DFT results

compound & space group & system & method & remark & result & lab value \\
\hline
zinc telluride & - & - & PBE0@PBE & - & calculated direct gap E$_g$,dir 2.659 eV & band gap 2.25 eV (sphalerite, at Γ) \\
Hf1 Mg1 Si1 & No. 194 & - & WC & without LO-TO splitting & highest optical phonon frequency at Γ 394 cm^-1 & - \\
alpha-quartz SiO2 & P3221 & +1% biaxial strain in the (0001) plane, other dimensions held & DFT-PBE & - & strain energy E$_s$ 0.719 meV atom⁻¹; mean biaxial stress (tension positive) 0.852 GPa & - \\
In2AlP2As & P3m1 & - & DFT-PBE & - & calculated band gap E$_g$ 0.5 eV & - \\
Al2 Ga2 Ge1 O8 & No. 8 & -0.8% biaxial strain in the (001) plane & DFT-PBE & - & calculated direct gap E$_g$,dir 2.841 eV & - \\
CoNi3GeSi3 & Pm & - & MACE-MPA-0 (machine-learned potential) & - & enthalpy of formation -0.5 eV atom⁻¹ & - \\
Ga3 La1 & No. 221 & - & LDA+U & - & electronic density of states near the Fermi level (within about 0.4 eV) 0.495 states/eV per atom; isotropic shear modulus μ (Hill approximation) 37.87 GPa; Hill Young's modulus E$_H$ 96.89 GPa; C11 125.4 GPa; C12 47.10 GPa; C44 37.04 GPa & - \\
Ba1 O6 Pb1 Ti2 & No. 25 & -3% biaxial strain in the (100) plane & DFT (r2SCAN) & doubtful: it relaxed to a cell whose proportions differ from the given one's by over 8% & harmonic average of the effective mass of holes over crystal directions 1.278 mₑ; strain energy E$_s$ 17.14 meV atom⁻¹; mean biaxial stress (tension positive) -7.509 GPa & - \\
ordered Sr$_{0.5}$Ca$_{0.5}$O & No. 166 & - & DFT-PBE & - & harmonic average of the effective mass of holes over crystal directions 0.854 mₑ; isotropic shear modulus μ (Hill approximation) 61.61 GPa; Hill Young's modulus E$_H$ 151.5 GPa; C11 173.1 GPa; C12 53.95 GPa & - \\
Ca2 Cd1 F8 Sn1 & No. 99 & - & optB88-vdW & - & calculated band gap E$_g$ 2.5 eV & - \\
Mo4S5Se3 & P3m1 & -2% biaxial strain in the (0001) plane & rev-vdW-DF2 & - & ε$_⊥$ (normal to the (0001) plane) 0.888 % & - \\
Nd2FeHgGe2 & Pnma & - & DFT-PBE & - & a 6.921 Å; unit-cell parameter b 4.336 Å; cell length c 17.60 Å & - \\